Simulation summary

compound  symmetry  method  Debye temperature derived from elastic moduli [K]
tetragonal WGeSi  No. 107  DFT-HSE06  562.3
orthorhombic scandium gallium phosphide (Sc2GaP)  No. 63  DFT-PBEsol  435.4
orthorhombic NbMo2Ru intermetallic  No. 40  DFT-PBEsol  435.8
In2Al2AsSb3  P-4m2  DFT (LDA)  248.4
tetragonal V2In intermetallic  No. 139  DFT-HSE06  467.5
tetragonal B7N4P3  No. 119  DFT-PBEsol  1358
tetragonal PtCu2Al intermetallic  No. 123  DFT-PBEsol  346.7
orthorhombic strontium bismuth molybdenum hydride (Sr4BiMoH4)  No. 65  MACE-MPA-0 (machine-learned potential)  216.9
trigonal potassium lithium beryllium telluride (KLiBeTe2)  No. 156  DFT-PBEsol  220.8
cubic ordered Sr0.5Ca0.5Cd  No. 225  DFT-PBEsol  201.1
tetragonal HfW3 intermetallic  No. 123  DFT-PBEsol  274.4
tetragonal WPt intermetallic  No. 129  HSEsol  310.3
Ba2PbSnO6  C2/m  DFT-PBEsol  320.0
orthorhombic lanthanum aluminum silicide (La2AlSi2)  No. 71  DFT-HSE06  371.7
InGaP2O8  C2  DFT-PBEsol  283.4
orthorhombic copper manganese zirconium telluride (Cu2MnZrTe4)  No. 42  SevenNet-0 (machine-learned potential)  154.3